Calculations on CuFeSeTe (space group Pmm2) with r2SCAN+rVV10 yield a near-Fermi-level density of states (DOS, window half-width ≈ 0.2 eV) of 0.488 states/eV per atom, an average band velocity magnitude at EF of 3.776 10⁵ m/s, a degree of spin polarisation around EF of -34.28 % and a maximum spin magnetic moment on a single atom of 3.230 μ_B.